{"formula": "SrF4", "sg": "C2/m", "xc": "r2SCAN", "electric field gradient Vzz at Sr [×10²¹ V/m²]": 12.0, "Sr quadrupolar asymmetry parameter ηQ": 0.09, "magnitude of CQ(Sr) [MHz]": 88.7, "highest nuclear quadrupole resonance frequency of strontium [MHz]": 14.8}
{"formula": "Cs3Ag2NpBr9", "sg": "P-3m1, no. 164", "xc": "r2SCAN+U", "E above hull [meV/atom]": 25, "calculated density [g/cm3]": 4.81}